Relaxed structures from a DFT study of interstitial Co in Zn4SeS3 (P-43m)

They can include metastable forms and reference structures, such as a clean host or a free molecule. Learned potentials proposed many of the starting structures, and made any amorphous part.

A periodic cell (CoS18Se6Zn24, atomic moments summing to 1.1 μB), relaxed in r2SCAN with forces of up to 0.12 eV/Å left:
49
Lattice="-5.4591 -5.4591 5.4591 -5.4591 5.4591 5.4591 -5.4591 0 -10.9182" pbc="T T T"
Zn -9.499 -1.402 -6.874
Zn -6.832 1.355 -6.905
S -8.217 2.66 -5.553
S -8.157 -2.73 -5.489
Se -5.454 -0.023 -5.471
Zn -9.538 -4.006 -4.125
Zn -12.3 -1.407 -4.067
Zn -6.842 -1.409 -4.062
Zn -9.503 1.376 -4.069
S -10.908 2.71 -2.763
S -10.909 -2.731 -2.737
S -8.164 -0.001 -2.741
S -2.713 -0.028 -2.719
Zn -9.49 -1.407 -1.42
Zn -4.076 -1.403 -1.397
Zn -12.297 1.391 -1.431
Zn -6.853 1.443 -1.423
Zn -9.529 4.04 -1.435
S -8.151 -2.732 -0.025
Se -10.899 -0.007 -0.038
Se -5.467 0.004 -0.012
S -8.199 2.732 0.017
Zn -12.354 -1.474 1.201
Zn -9.425 -4.121 1.316
Zn -6.845 -1.402 1.391
Zn -9.532 1.363 1.424
Zn -4.045 1.38 1.373
Zn -6.846 4.032 1.437
S -10.787 -2.819 2.713
S -5.453 -2.728 2.73
S -13.727 0.042 2.715
S -8.174 -0.011 2.734
S -2.716 -0.026 2.694
S -10.912 2.709 2.728
S -5.445 2.693 2.717
Co -12.127 -1.276 3.528
Zn -12.297 1.358 4.036
Zn -4.064 4.048 4.014
Zn -6.859 -4.062 4.054
Zn -9.483 -1.411 4.063
Zn -6.847 1.384 4.054
Se -5.446 -0.017 5.445
S -8.177 2.726 5.438
S -8.164 -2.736 5.468
Se -10.89 -0.012 5.518
Zn -6.84 4.047 6.835
Zn -9.473 1.44 6.881
S -8.175 -0.01 8.175
Se -10.904 -0.014 10.891

A periodic cell (CoS18Se6Zn24, atomic moments summing to 1.1 μB), relaxed in r2SCAN with forces of up to 0.17 eV/Å left:
49
Lattice="-5.4591 -5.4591 5.4591 -5.4591 5.4591 5.4591 -5.4591 0 -10.9182" pbc="T T T"
S -8.186 -0.119 -8.142
Zn -6.924 1.387 -6.878
Se -5.528 -0.009 -5.47
S -8.234 2.719 -5.47
S -8.244 -2.751 -5.444
Zn -9.582 -4.07 -4.059
Zn -6.927 -1.393 -4.064
Zn -9.557 1.395 -4.066
Zn -4.139 1.39 -4.064
S -5.528 -2.744 -2.762
S -2.811 -0.014 -2.763
S -10.97 -2.742 -2.722
S -8.241 -0.006 -2.722
S -10.96 2.703 -2.737
S -5.535 2.716 -2.744
Zn -6.97 -4.031 -1.45
Zn -9.587 -1.396 -1.403
Zn -4.109 -1.442 -1.436
Zn -12.388 1.405 -1.408
Zn -6.901 1.386 -1.38
Zn -9.589 4.059 -1.406
S -8.273 -2.741 -0.008
Se -5.513 -0.067 -0.019
Se -10.994 -0.005 -0.015
Se -0.06 0.007 -0.001
S -8.26 2.724 -0.02
Zn -12.377 -1.413 1.384
Zn -6.934 -1.438 1.388
Zn -4.033 1.161 1.448
Zn -9.585 1.394 1.381
Zn -6.947 4.066 1.353
S -5.514 -2.741 2.718
S -13.721 -0.02 2.711
S -8.261 -0.009 2.691
S -5.601 2.787 2.829
Zn -6.905 -4.115 3.987
Zn -9.595 -1.39 4.016
Zn -6.961 1.34 4.05
Zn -4.137 -1.449 4.094
Zn -4.11 4.058 4.083
S -8.125 -2.668 5.35
Se -10.988 0.078 5.428
S -8.239 2.716 5.439
Se -5.501 0.006 5.452
Co -9.91 -2.083 6.5
Zn -6.874 4.008 6.826
Zn -6.875 -1.415 6.858
Zn -9.562 1.427 6.852
S -8.256 -0.011 8.163

A periodic cell (CoS18Se6Zn24, charge -1), relaxed in r2SCAN:
49
Lattice="-5.4591 -5.4591 5.4591 -5.4591 5.4591 5.4591 -5.4591 0 -10.9182" pbc="T T T"
Zn -6.942 1.368 -6.942
Zn -9.531 -1.431 -6.839
Se -5.493 0.031 -5.488
S -8.175 -2.712 -5.427
S -8.159 2.779 -5.393
Zn -9.535 -4.05 -4.057
Zn -9.501 1.407 -4.078
Zn -12.299 4.031 -4.075
Zn -6.86 -1.361 -4.048
S -2.76 -0.007 -2.761
S -10.827 -2.694 -2.684
S -5.455 -2.702 -2.718
S -8.169 0.036 -2.71
S -13.6 0.081 -2.691
S -10.885 2.747 -2.727
Co -12.661 -1.752 -1.773
Zn -6.845 -4.033 -1.376
Zn -9.491 -1.368 -1.374
Zn -4.072 -1.373 -1.381
Zn -12.292 1.442 -1.379
Zn -6.838 1.411 -1.392
Zn -9.524 4.109 -1.413
S -8.163 -2.71 0.034
Se -10.883 0.045 0.041
Se -5.438 0.035 0.032
S -8.199 2.749 -0.03
Zn -9.545 -4.043 1.373
Zn -12.322 -1.36 1.418
Zn -6.827 -1.384 1.417
Zn -9.493 1.437 1.42
Zn -6.894 4.061 1.374
Zn -4.008 1.459 1.456
S -10.918 -2.72 2.724
S -5.459 -2.748 2.73
S -2.763 -0.086 2.695
S -8.189 -0.006 2.734
S -5.543 2.711 2.704
S -13.63 0.049 2.754
Zn -6.855 -4.107 4.027
Zn -9.528 -1.408 4.042
Zn -4.093 4.008 3.983
Zn -6.876 1.379 4.074
S -8.202 -2.77 5.375
S -8.198 2.73 5.447
Se -5.448 5.438 5.438
Se -10.909 -0.008 5.464
Se -5.471 -0.017 5.469
Zn -6.906 -1.476 6.81
Zn -9.493 1.378 6.873

A periodic cell (CoS18Se6Zn24, charge -1), relaxed in r2SCAN:
49
Lattice="-5.4591 -5.4591 5.4591 -5.4591 5.4591 5.4591 -5.4591 0 -10.9182" pbc="T T T"
Zn -6.943 1.329 -6.889
S -8.13 -2.684 -5.556
Se -5.445 -0.024 -5.536
S -8.188 2.642 -5.457
Zn -6.844 -1.408 -4.115
Zn -9.54 1.34 -4.108
Zn -9.804 -4.039 -4.038
S -2.773 -0.05 -2.809
S -8.186 -0.04 -2.769
S -10.913 2.699 -2.804
S -5.442 2.684 -2.765
S -11.046 -2.696 -2.7
Zn -9.514 -1.441 -1.453
Zn -12.283 1.362 -1.485
Zn -9.526 3.996 -1.466
Zn -4.053 -1.422 -1.416
Zn -6.86 1.362 -1.434
Zn -14.298 -0.628 -0.634
S -8.193 -2.761 -0.05
Se -10.828 -0.006 -0.018
Se -5.47 -0.034 -0.027
Se -0.2 -0.028 -0.034
S -8.18 2.702 -0.047
Co -13.115 0.872 0.863
Zn -9.531 -4.089 1.338
Zn -12.288 -1.475 1.351
Zn -6.89 -1.419 1.354
Zn -9.468 1.392 1.386
Zn -4.166 1.43 1.431
Zn -6.831 3.971 1.403
S -5.517 -2.769 2.689
S -8.187 -0.038 2.718
S -2.805 -0.043 2.689
S -10.906 2.718 2.692
S -13.592 -0.07 2.764
S -5.464 2.753 2.76
Zn -6.957 -4.091 3.985
Zn -4.117 -1.455 4.016
Zn -9.541 -1.419 4.032
Zn -12.298 1.371 4.028
Zn -6.824 1.405 3.994
S -8.249 -2.772 5.421
Se -5.495 -0.055 5.427
Se -10.942 -0.044 5.435
S -8.232 2.663 5.428
Zn -6.947 -1.418 6.799
Zn -9.572 1.361 6.83
Zn -6.946 3.995 6.843
S -8.198 0.014 8.107

A periodic cell (CoS18Se6Zn24, charge -1), relaxed in r2SCAN with forces of up to 0.18 eV/Å left:
49
Lattice="-5.4591 -5.4591 5.4591 -5.4591 5.4591 5.4591 -5.4591 0 -10.9182" pbc="T T T"
Zn -6.886 1.351 -6.87
S -8.222 -2.794 -5.568
Se -5.478 -0.031 -5.467
S -8.209 2.693 -5.491
Zn -6.915 -1.487 -4.155
Zn -9.492 -4.041 -4.051
Zn -9.51 1.352 -4.062
S -11.006 -2.783 -2.783
S -10.936 2.686 -2.752
S -8.171 0.039 -2.703
S -2.74 -0.002 -2.729
S -5.461 2.723 -2.747
Co -7.18 -1.751 -1.826
Zn -6.968 -4.12 -1.504
Zn -9.559 -1.496 -1.498
Zn -12.33 1.331 -1.456
Zn -4.069 -1.405 -1.398
Zn -6.86 1.407 -1.399
Zn -9.552 4.003 -1.401
Se -10.92 -0.056 -0.052
S -8.177 -2.707 0.03
Se -5.454 0.012 0.022
Se -0.006 -0.001 0
S -8.204 2.717 0.009
Zn -9.519 -4.066 1.378
Zn -12.32 -1.446 1.357
Zn -6.884 -1.395 1.401
Zn -9.563 1.38 1.375
Zn -4.059 1.412 1.409
Zn -6.886 4.059 1.392
S -5.478 -2.752 2.705
S -13.706 -0.106 2.671
S -8.205 0.01 2.729
S -2.746 -0.03 2.712
S -5.478 2.728 2.731
S -10.861 2.721 2.759
Zn -6.869 -4.075 4.042
Zn -9.555 -1.384 4.035
Zn -4.087 -1.432 4.013
Zn -6.879 1.394 4.056
Zn -4.078 4.05 4.056
S -8.22 -2.74 5.416
Se -10.983 0.003 5.417
Se -5.466 -0.028 5.439
S -8.188 2.717 5.471
Zn -6.902 -1.427 6.811
Zn -9.56 1.384 6.816
Zn -6.856 4.041 6.854
S -8.228 -0.038 8.136

A periodic cell (CoS36Se12Zn48, charge +1, atomic moments summing to 2 μB), relaxed in r2SCAN:
97
Lattice="5.4591 10.9182 5.4591 5.4591 5.4591 -10.9182 -5.4591 10.9182 -5.4591" pbc="T T T"
Zn 1.29 17.866 -14.886
S 2.722 21.82 -13.651
S 2.725 10.924 -13.648
Zn 4.054 12.28 -12.293
Zn 1.392 14.972 -12.333
Zn 4.027 23.211 -12.3
Se -0.002 10.925 -10.916
S 2.748 13.666 -10.934
Se 0.019 16.396 -10.933
Se 5.457 16.395 -10.917
S 2.739 19.113 -10.915
Zn -1.404 14.999 -9.564
Zn 4.031 9.531 -9.527
Zn 1.432 12.321 -9.55
Zn 4.067 14.997 -9.513
Zn 1.412 17.785 -9.508
Zn 4.067 20.45 -9.516
Zn 6.861 23.252 -9.505
S 0.004 8.194 -8.197
S 2.726 10.936 -8.181
S 0.051 13.702 -8.243
S 5.46 13.652 -8.193
S 2.749 16.4 -8.181
S 5.461 19.115 -8.194
S 2.729 21.836 -8.186
S 5.452 24.567 -8.188
S 5.409 8.236 -8.133
S -2.727 10.923 -8.149
Zn -1.291 12.409 -6.955
Zn 1.396 9.513 -6.879
Zn 1.43 15.006 -6.853
Zn 6.849 14.983 -6.863
Zn 1.395 20.441 -6.862
Zn 6.847 20.436 -6.866
Zn 4.047 23.232 -6.859
Zn 4.025 6.85 -6.834
Zn 6.865 9.542 -6.819
Zn 4.067 12.336 -6.849
Zn 4.075 17.8 -6.849
Se -0.007 5.471 -5.464
S -2.729 8.246 -5.46
Se -5.447 10.92 -5.464
Co -2.728 10.904 -5.461
Se -0.014 10.922 -5.457
S -2.735 13.603 -5.465
S 8.184 13.657 -5.461
Se -0.016 16.367 -5.474
Se 5.463 16.384 -5.455
S 2.726 19.117 -5.455
S 8.19 19.106 -5.468
S 2.717 8.208 -5.447
Se 5.461 10.943 -5.443
S 2.728 13.657 -5.449
Zn 1.423 6.837 -4.066
Zn 4.064 9.538 -4.052
Zn -1.398 14.969 -4.059
Zn 4.065 14.993 -4.052
Zn 9.509 14.965 -4.052
Zn 1.408 17.749 -4.093
Zn 6.869 17.774 -4.062
Zn 4.065 20.435 -4.063
Zn -1.29 9.427 -3.959
Zn 1.409 12.334 -4.04
Zn 6.868 12.328 -4.044
S -2.724 10.928 -2.77
S -0.054 19.053 -2.78
S 2.741 5.441 -2.732
S 0.053 8.139 -2.672
S 5.459 8.195 -2.733
S 2.735 10.932 -2.72
S 0.011 13.665 -2.726
S 5.457 13.655 -2.728
S 2.734 16.397 -2.726
S 8.19 16.375 -2.731
Zn 1.29 20.351 -1.506
Zn 1.388 4.05 -1.418
Zn 4.059 6.864 -1.416
Zn 1.42 9.545 -1.374
Zn -1.385 12.343 -1.402
Zn 4.073 12.331 -1.386
Zn 1.411 14.998 -1.392
Zn 6.846 14.978 -1.405
Zn 4.068 17.797 -1.409
Se 0.016 5.442 0.015
S 2.731 8.187 -0.004
Se 5.469 10.925 0.008
S 8.18 13.649 -0.001
S 2.728 13.653 0.001
Se 0.011 16.394 0.007
Zn 1.407 6.862 1.408
Zn 4.039 9.532 1.376
Zn 1.406 12.325 1.406
Zn 6.854 12.335 1.406
Zn 4.047 14.985 1.388
S 2.729 10.919 2.73
S 5.449 13.654 2.72
Zn 4.051 12.331 4.037

A periodic cell (CoS36Se12Zn48, charge -1), relaxed in r2SCAN:
97
Lattice="5.4591 10.9182 5.4591 5.4591 5.4591 -10.9182 -5.4591 10.9182 -5.4591" pbc="T T T"
Co 3.626 19.669 -12.749
Zn 1.363 14.901 -12.303
Se 0.004 10.92 -10.911
S 2.733 13.621 -10.892
Se -0.015 16.362 -10.939
Se 5.461 21.86 -10.915
Se 5.526 16.295 -10.849
S 2.685 19.19 -10.828
Zn 4.037 9.508 -9.54
Zn 1.403 12.308 -9.496
Zn 4.046 14.944 -9.484
Zn -1.405 14.984 -9.516
Zn 1.381 17.755 -9.55
Zn 4.061 20.469 -9.494
S 0.013 8.205 -8.197
S 5.376 8.208 -8.179
S 2.739 10.923 -8.18
S 5.461 13.65 -8.162
S 0.005 13.655 -8.194
S 2.72 16.378 -8.195
S 5.463 19.115 -8.183
S 2.723 21.857 -8.162
S 5.43 24.535 -8.193
Zn 4.031 6.855 -6.873
Zn 1.407 9.529 -6.858
Zn 6.781 9.56 -6.894
Zn -1.414 12.311 -6.889
Zn 1.392 14.982 -6.855
Zn 6.875 14.991 -6.852
Zn 4.057 17.777 -6.872
Zn 1.382 20.436 -6.872
Zn 6.861 20.435 -6.858
Zn 4.055 12.326 -6.843
Zn 4.046 23.24 -6.837
S 2.72 2.742 -5.451
Se 0.01 5.462 -5.454
S 2.727 8.197 -5.451
Se -0.019 10.907 -5.47
S 2.713 13.646 -5.459
S -2.722 13.663 -5.543
Se 0.021 16.408 -5.46
Se 5.457 16.385 -5.466
S 2.726 19.113 -5.476
S 8.181 19.093 -5.476
Se 5.455 10.954 -5.437
S 8.194 13.68 -5.436
Se -5.321 11.039 -5.32
Zn 1.423 6.851 -4.053
Zn -1.382 9.443 -4.094
Zn 4.065 9.527 -4.063
Zn 1.371 12.296 -4.069
Zn -1.439 15.013 -4.138
Zn 4.046 14.98 -4.078
Zn 9.592 15.038 -4.115
Zn 6.87 17.778 -4.057
Zn 4.047 20.435 -4.07
Zn 6.875 12.337 -4.048
Zn 1.412 17.793 -4.042
Zn -3.331 12.947 -3.33
S 0.091 13.734 -2.77
S -2.715 5.463 -2.714
S 2.739 5.465 -2.72
S 0.027 8.164 -2.722
S 5.458 8.185 -2.744
S -2.74 10.714 -2.74
S 2.727 10.921 -2.731
S 5.442 13.657 -2.733
S 2.761 16.401 -2.732
S 8.181 16.364 -2.738
S 0.026 19.139 -2.724
S 2.721 21.822 -2.739
Zn 1.381 4.049 -1.422
Zn -1.379 6.855 -1.379
Zn 4.077 6.864 -1.398
Zn 1.437 9.487 -1.408
Zn -1.382 12.026 -1.382
Zn 4.054 12.323 -1.395
Zn 1.427 15.013 -1.396
Zn 6.849 14.979 -1.414
Zn -1.391 17.842 -1.393
Zn 4.087 17.788 -1.408
Zn 1.346 20.5 -1.325
Se 0.012 5.457 0.012
S 2.757 8.189 0.006
Se 5.455 10.924 0
S 2.739 13.66 0.008
S 2.725 19.078 -0.026
Zn 1.4 6.881 1.401
Zn 4.067 9.531 1.418
Zn 1.419 12.335 1.417
Zn 6.863 12.319 1.411
Zn 4.067 14.981 1.407
Zn 1.416 17.78 1.416
S 2.747 10.933 2.747
S 5.444 13.633 2.724
S 2.752 5.551 2.751
Zn 4.135 12.242 4.135

A periodic cell (CoS36Se12Zn48, atomic moments summing to 1.1 μB), relaxed in r2SCAN with forces of up to 0.12 eV/Å left:
97
Lattice="5.4591 10.9182 5.4591 5.4591 5.4591 -10.9182 -5.4591 10.9182 -5.4591" pbc="T T T"
S 2.707 16.34 -13.669
Zn 1.383 14.957 -12.328
Zn 4.059 23.299 -12.294
S 2.724 13.64 -10.93
Se -0.011 16.373 -10.938
S 2.738 19.127 -10.866
Zn 6.818 12.333 -9.551
Zn 4.039 9.506 -9.531
Zn 1.403 12.302 -9.533
Zn -1.41 14.971 -9.532
Zn 4.046 14.975 -9.534
Zn 1.372 17.741 -9.515
Zn 4.072 20.453 -9.483
Zn 6.87 23.245 -9.502
S 5.425 8.162 -8.213
S 2.724 10.911 -8.197
S 8.182 11.019 -8.153
S 0.004 13.639 -8.216
S 5.439 13.649 -8.199
S 2.72 16.366 -8.195
S 5.467 19.1 -8.19
S 2.721 21.838 -8.178
S 5.441 24.557 -8.189
Zn 4.031 6.85 -6.868
Zn 1.39 9.512 -6.876
Zn 6.812 9.475 -6.903
Zn -1.383 12.288 -6.914
Zn 4.058 12.303 -6.871
Zn 1.384 14.966 -6.87
Zn 6.841 14.969 -6.868
Zn 4.052 17.768 -6.876
Zn 1.389 20.421 -6.869
Zn 6.855 20.432 -6.87
Zn 4.042 23.235 -6.853
S -2.774 13.586 -5.571
S 2.719 8.187 -5.469
Se -0.013 10.908 -5.473
Se 5.459 10.899 -5.477
S 2.723 13.636 -5.473
Se -0.022 16.356 -5.467
Se 5.449 16.375 -5.464
S 2.713 19.081 -5.47
S 8.18 19.097 -5.471
Se 5.451 21.827 -5.471
S 8.168 13.667 -5.437
Zn -1.488 14.902 -4.217
Zn 1.399 6.857 -4.067
Zn -1.408 9.501 -4.073
Zn 4.057 9.507 -4.075
Zn -4.05 12.32 -4.064
Zn 1.415 12.274 -4.095
Zn 6.849 12.296 -4.067
Zn 4.049 14.966 -4.071
Zn 9.509 14.982 -4.062
Zn 1.384 17.747 -4.058
Zn 6.86 17.767 -4.064
Zn 4.048 20.415 -4.082
S 2.729 21.812 -2.753
S -2.724 5.462 -2.725
S 2.723 5.456 -2.747
S -0.007 8.181 -2.739
S 5.451 8.175 -2.739
S 2.732 10.901 -2.738
S 0.121 13.644 -2.7
S 5.446 13.631 -2.74
S 2.747 16.383 -2.734
S 8.174 16.368 -2.73
S 0.004 19.115 -2.741
S 5.461 19.107 -2.747
Co -1.632 14.714 -1.862
Zn -1.438 12.271 -1.452
Zn 1.38 4.057 -1.444
Zn 4.047 6.847 -1.411
Zn -1.395 6.855 -1.398
Zn 1.385 9.516 -1.415
Zn 4.047 12.308 -1.403
Zn 1.463 14.981 -1.372
Zn 6.84 14.965 -1.411
Zn 4.068 17.783 -1.416
Zn 1.394 20.433 -1.411
Se -0.002 5.436 -0.007
S 2.716 8.183 -0.015
Se -0.021 10.917 -0.021
Se 5.454 10.908 -0.01
S 2.749 13.638 0.028
S 8.173 13.648 0
Se 0.007 16.384 0.006
Se 5.456 16.379 -0.007
S 2.729 19.099 -0.012
Zn 4.047 9.508 1.384
Zn 1.388 12.301 1.386
Zn 6.856 12.303 1.397
Zn 4.062 14.984 1.4
S 2.717 10.902 2.718
S 5.445 13.636 2.712
Zn 4.046 12.307 4.043
Se 5.451 10.913 5.449

A periodic cell (CoS36Se12Zn48, charge +2, atomic moments summing to 2.7 μB), relaxed in r2SCAN:
97
Lattice="5.4591 10.9182 5.4591 5.4591 5.4591 -10.9182 -5.4591 10.9182 -5.4591" pbc="T T T"
Zn 1.22 14.988 -12.34
S 2.743 13.671 -10.952
Se -0.02 16.41 -10.9
S 2.72 19.135 -10.905
Zn 4.044 9.506 -9.528
Zn -1.423 14.973 -9.535
Zn 1.413 17.785 -9.505
Zn 4.062 20.468 -9.513
Zn 1.321 12.243 -9.441
Zn 4.076 14.995 -9.374
S 5.456 8.202 -8.172
S 2.748 10.923 -8.189
S 5.48 13.643 -8.168
S -0.006 13.671 -8.198
S 2.719 16.389 -8.163
S 0.003 19.101 -8.194
S 5.439 19.098 -8.198
S 2.721 21.834 -8.187
S 5.427 24.541 -8.218
Zn 4.035 6.861 -6.874
Zn 1.39 9.514 -6.886
Zn 6.861 9.549 -6.857
Zn -1.411 12.319 -6.885
Zn 1.392 20.431 -6.869
Zn 6.843 20.411 -6.861
Zn 4.025 23.232 -6.86
Zn 4.071 12.317 -6.837
Zn 1.392 14.971 -6.839
Zn 6.868 14.99 -6.832
Zn 4.065 17.78 -6.828
S 2.727 8.214 -5.467
Se 5.469 10.928 -5.453
Se 0.025 10.951 -5.485
S 2.729 13.642 -5.462
S 8.187 13.643 -5.466
S -2.71 13.661 -5.467
Se 0.012 16.385 -5.455
Se 5.459 16.378 -5.453
S 2.722 19.11 -5.465
S 8.188 19.103 -5.466
Se 5.457 21.84 -5.483
Zn -1.403 9.518 -4.246
Zn -4.155 12.43 -4.159
Zn 1.482 6.784 -4.146
Zn 4.089 9.515 -4.071
Zn 1.418 12.327 -4.051
Zn 6.869 12.323 -4.052
Zn -1.394 15.008 -4.063
Zn 4.056 14.971 -4.072
Zn 9.488 14.973 -4.069
Zn 1.412 17.78 -4.053
Zn 6.861 17.776 -4.059
Zn 4.047 20.433 -4.077
S 2.733 5.464 -2.716
S -0.025 8.21 -2.718
S -2.703 10.895 -2.715
S 2.761 10.929 -2.745
S 0.019 13.677 -2.744
S 5.459 13.652 -2.742
S 2.738 16.374 -2.743
S 8.184 16.378 -2.732
S 0 19.102 -2.735
S 5.456 19.113 -2.748
S 2.731 21.836 -2.738
Zn 1.393 4.048 -1.42
Zn -1.412 6.678 -1.414
Zn 4.087 6.856 -1.394
Co -1.386 9.526 -1.39
Zn 1.558 9.53 -1.388
Zn 4.096 12.323 -1.402
Zn -1.39 12.476 -1.396
Zn 1.411 15.01 -1.401
Zn 6.846 14.975 -1.416
Zn -1.411 17.786 -1.417
Zn 4.064 17.77 -1.437
Zn 1.394 20.433 -1.432
Se 0.024 5.443 0.02
S 2.758 8.18 0.018
Se 0.011 10.931 0.002
Se 5.472 10.921 -0.007
S 2.727 13.639 -0.025
S 8.173 13.653 -0.007
Se -0.017 16.379 -0.022
Se 5.44 16.378 -0.005
S 2.707 19.08 -0.037
Se 0.006 21.813 0.004
Zn 1.413 6.866 1.411
Zn 4.098 9.529 1.401
Zn 6.864 12.316 1.4
Zn 4.063 14.95 1.382
Zn 1.375 17.765 1.37
Zn 1.507 12.406 1.5
S 2.729 5.461 2.724
S 2.745 10.907 2.736
S 5.456 13.643 2.726
S 2.696 16.343 2.692
Zn 4.076 12.316 4.074

A periodic cell (CoS36Se12Zn48, charge +1, atomic moments summing to 2 μB), relaxed in r2SCAN with forces of up to 0.10 eV/Å left:
97
Lattice="5.4591 10.9182 5.4591 5.4591 5.4591 -10.9182 -5.4591 10.9182 -5.4591" pbc="T T T"
S 2.733 21.811 -13.639
Zn 4.057 12.34 -12.315
Zn 1.389 14.962 -12.325
Zn 4.051 23.228 -12.319
Zn 3.978 17.85 -12.224
S 2.735 8.19 -10.923
Se 0.007 10.916 -10.918
S 2.723 13.651 -10.92
Se 0 16.372 -10.932
S 2.691 19.146 -10.875
Zn 4.059 9.514 -9.536
Zn 1.401 12.31 -9.514
Zn 6.853 12.282 -9.497
Zn -1.407 14.972 -9.535
Zn 4.043 14.966 -9.525
Zn 1.372 17.765 -9.507
Zn 4.069 20.456 -9.491
Zn 6.833 23.197 -9.515
S 5.464 8.185 -8.2
S 2.733 10.911 -8.194
S -0.005 13.643 -8.194
S 5.475 13.659 -8.207
S 2.741 16.391 -8.202
S 5.475 19.109 -8.192
S 2.734 21.846 -8.177
S 5.46 24.563 -8.202
Zn 4.061 6.847 -6.882
Zn 1.41 9.499 -6.878
Zn 6.829 9.524 -6.862
Zn -1.421 12.327 -6.875
Zn 4.087 12.303 -6.901
Zn 1.397 14.99 -6.899
Zn 6.869 14.99 -6.86
Zn 4.073 17.787 -6.858
Zn 1.394 20.436 -6.868
Zn 6.874 20.449 -6.859
Zn 4.07 23.244 -6.848
Se 0.008 5.469 -5.454
S 2.735 8.184 -5.475
Se -5.447 10.914 -5.452
Se 0.001 10.917 -5.455
Se 5.449 10.928 -5.451
S -2.736 13.65 -5.471
S 8.185 13.643 -5.469
S 2.792 13.698 -5.52
Se 5.479 16.396 -5.464
S 2.725 19.104 -5.469
Se 0.021 16.353 -5.45
Zn -1.502 9.437 -4.166
Zn 1.487 12.422 -4.187
Zn 1.418 6.871 -4.063
Zn 4.048 9.508 -4.075
Zn -4.049 12.326 -4.065
Zn 6.87 12.317 -4.054
Zn -1.413 14.967 -4.075
Zn 4.105 14.997 -4.059
Zn 9.511 14.97 -4.075
Zn 1.412 17.776 -4.06
Zn 6.877 17.782 -4.055
Zn 4.053 20.432 -4.077
S -2.715 5.473 -2.731
S 2.732 5.461 -2.736
S 0.011 8.245 -2.732
S 5.444 8.189 -2.729
S -2.69 10.915 -2.728
Co 0.061 10.876 -2.735
S 2.682 10.916 -2.741
S -0.003 13.6 -2.74
S 5.455 13.636 -2.729
S 2.73 16.357 -2.746
S 8.189 16.366 -2.736
S 0.005 19.093 -2.727
S 5.457 19.11 -2.74
S 2.73 21.832 -2.737
Zn 1.39 4.06 -1.419
Zn 4.09 6.815 -1.409
Zn 4.042 12.325 -1.398
Zn 1.402 14.965 -1.412
Zn 6.849 14.975 -1.406
Zn 4.078 17.747 -1.435
Zn 1.385 20.441 -1.422
Zn 1.517 9.417 -1.272
S 2.686 19.048 -0.051
Se -0.001 5.466 -0.014
Se 0.012 10.917 -0.013
Se 5.457 10.924 -0.015
S 8.184 13.649 -0.007
S 2.729 13.656 -0.002
Se -0.009 16.355 -0.019
S 2.8 8.124 0.059
Zn 4.098 9.534 1.424
Zn 1.426 12.33 1.409
Zn 6.862 12.318 1.394
Zn 4.064 14.985 1.396
S 2.744 10.923 2.731
S 5.46 13.646 2.721
Zn 4.078 12.322 4.072

A periodic cell (CoS18Se6Zn24, charge +1, atomic moments summing to 1.9 μB), relaxed in r2SCAN:
49
Lattice="-5.4591 -5.4591 5.4591 -5.4591 5.4591 5.4591 -5.4591 0 -10.9182" pbc="T T T"
Zn -6.891 1.382 -6.861
Se -5.503 -0.02 -5.462
S -8.239 2.699 -5.477
S -8.225 -2.739 -5.444
Zn -9.571 -4.068 -4.072
Zn -6.9 -1.406 -4.06
Zn -9.575 1.391 -4.072
Zn -4.102 1.28 -4.026
S -10.961 -2.749 -2.732
S -5.488 -2.719 -2.73
S -8.228 0.003 -2.745
S -2.74 -0.03 -2.715
S -10.951 2.713 -2.724
S -5.51 2.729 -2.716
Zn -9.571 -1.397 -1.469
Zn -4.073 -1.419 -1.389
Zn -6.935 1.337 -1.352
Zn -12.407 1.44 -1.437
Zn -9.565 4.054 -1.401
S -8.154 -2.8 -0.081
Se -10.975 0.005 0.008
Se -5.46 0.001 -0.005
Se -0.032 -0.022 0.003
S -8.212 2.74 -0.013
Co -9.365 -1.585 1.283
Zn -12.433 -1.433 1.389
Zn -6.776 -1.396 1.425
Zn -1.425 -1.406 1.409
Zn -4.067 1.392 1.412
Zn -9.546 1.468 1.393
Zn -6.877 4.039 1.409
S -5.468 -2.756 2.744
S -13.705 -0.018 2.713
S -8.231 0.016 2.736
S -2.758 -0.018 2.734
S -5.48 2.713 2.726
Zn -12.255 1.281 3.96
Zn -6.875 -4.078 4.066
Zn -9.529 -1.418 4.132
Zn -4.078 -1.41 4.066
Zn -6.83 1.439 4.118
Zn -4.097 4.056 4.062
S -8.198 -2.753 5.465
Se -10.939 -0.017 5.481
Se -5.491 -0.029 5.458
S -8.216 2.719 5.47
Zn -6.887 -1.41 6.865
Zn -9.529 1.387 6.866
S -8.215 -0.02 8.193

A periodic cell (CoS18Se6Zn24, charge +1, atomic moments summing to 1.9 μB), relaxed in r2SCAN with forces of up to 0.18 eV/Å left:
49
Lattice="-5.4591 -5.4591 5.4591 -5.4591 5.4591 5.4591 -5.4591 0 -10.9182" pbc="T T T"
Co -6.838 -1.495 -6.924
Zn -6.839 1.448 -6.886
Zn -9.497 4.031 -6.876
Se -5.411 0.004 -5.454
S -8.164 2.719 -5.462
S -8.169 -2.779 -5.435
Zn -9.437 1.304 -4.141
Zn -9.553 -4.144 -4.02
Zn -6.825 -1.429 -3.996
S -10.881 -2.736 -2.753
S -10.85 2.691 -2.764
S -8.152 -0.014 -2.723
S -2.712 -0.026 -2.746
Zn -9.489 -1.418 -1.407
Zn -4.032 -1.42 -1.411
Zn -12.304 1.274 -1.415
Zn -6.805 1.379 -1.401
Zn -9.402 4.04 -1.403
S -8.155 -2.752 -0.027
Se -10.873 -0.025 -0.004
Se -5.43 -0.036 -0.01
S -8.139 2.701 -0.005
Zn -4.092 1.457 1.318
Zn -9.439 -4.007 1.444
Zn -12.278 -1.415 1.387
Zn -6.838 -1.42 1.386
Zn -9.474 1.38 1.388
Zn -6.83 4.05 1.391
S -5.44 -2.765 2.699
S -10.893 -2.737 2.724
S -13.595 -0.011 2.718
S -8.163 -0.031 2.71
S -2.715 0.023 2.691
S -10.868 2.699 2.719
S -5.437 2.714 2.721
Zn -6.834 -4.089 4.028
Zn -4.091 -1.431 4.014
Zn -6.833 1.363 4.024
Zn -9.489 -1.408 4.05
Zn -12.262 1.38 4.056
S -8.144 -2.751 5.428
Se -5.443 -0.041 5.428
S -8.165 2.686 5.423
Se -10.886 -0.029 5.451
Zn -6.841 -1.425 6.839
Zn -9.492 1.379 6.836
Zn -6.862 4.043 6.755
S -8.178 -0.039 8.161
Se -10.896 -0.025 10.884
